Calculated properties

| compound | symmetry | case | functional | remark | result |
|---|---|---|---|---|---|
| K$_{3}$TaNb$_{2}$O$_{9}$ | Cmmm | -0.5% uniaxial strain along [010] | GGA-PBEsol | - | lattice constant a 5.651 Å; lattice constant b 16.83 Å; lattice constant c 3.990 Å; density 5.496 g/cm³; mean distance to the nearest neighbour 2.153 Å; shortest distance from Nb to its first shell of neighbours 1.989 Å |
| PbGe$_{5}$ | P2$_{1}$ | - | GGA-PBEsol | - | volume 22.6 Å³ per atom |
| CuPt-ordered InP$_{0.5}$As$_{0.5}$ | - | +3% biaxial strain in the (0001) plane | HSE03 | doubtful: the gap is so narrow that the bands may be crossed or inverted | calculated band gap 0.13 eV |
| Sc$_{2}$YAlO$_{6}$ | P$\bar{6}$m2 | - | mBJ | - | electron effective mass 0.71 electron masses |